Calculated properties

formula, symmetry, theory, E_f [eV per atom]
ordered Cs₀.₅Li₀.₅Br, Immm, DFT-LDA, -1.93